DFT results

1. β-Si3N4(0001) with 6.0 F and 6.0 NH per nm², surface Si atom (bonded to 3 N, and to C of the adsorbate; 1.2 Å below the adsorbate-free surface's top heavy atom) beside reacted AlMe3 (split into C2H6AlF (with F from the slab, with no bond to the surface) and CH3 (on Si)), coverage 0.67 per nm²: r2SCAN+rVV10 (remark: other products may be lower) length of the shortest silicon–nitrogen bond 1.70 Å, longest Si–N bond length 1.74 Å, bond length between surface Si and adsorbate C 1.87 Å